Compound  Space group  System  Functional  Computed widest gap near the Fermi level [eV]  Computed gap between filled and empty levels [eV]
MgZn$_2$Te$_3$  I$\bar{4}$m2, No. 119  neutral F interstitial (F$_{i}$), 30-atom cell  r2SCAN+D3(BJ)-ATM  2.058  0.000
Sc4GeO8  C2/m  -  r2SCAN+D3(BJ)-ATM  3.993  3.993